{"formula": "NbCr2B4", "sg": "Immm", "xc": "r2SCAN", "mean Bader basin volume V_Bader of Nb [Å^3]": 10.7, "mean Bader basin volume V_Bader of Cr [Å^3]": 9.4, "mean Bader basin volume V_Bader of B [Å^3]": 8.4}
{"formula": "orthorhombic Sr2Au3Zn", "sg": "Fmmm", "xc": "r2SCAN", "mean Bader basin volume V_Bader of Sr [Å^3]": 19.2, "mean Bader basin volume V_Bader of Au [Å^3]": 30.9, "mean Bader basin volume V_Bader of Zn [Å^3]": 20.1}